DFT results

At the HSE level, the La–C complex (LaZr–CO) in baddeleyite (ZrO2) (charge 0, spin 1/2, on the O site with 4 Zr at a mean 2.21 Å, about C1 symmetry, nucleus: Zr with 6 O at 2.02 to 2.39 Å and 1 C at 2.15 Å, 2.15 Å from the atom with the most spin) (remark: the isotropic part is numerically unsure by about 3 MHz; the isotropic part lacks core polarization) shows a principal ⁹¹Zr hyperfine value (smallest in size) of 7.24 MHz, a principal ⁹¹Zr hyperfine value (middle in size) of 11.0 MHz and a principal ⁹¹Zr hyperfine value (largest in size) of 11.5 MHz.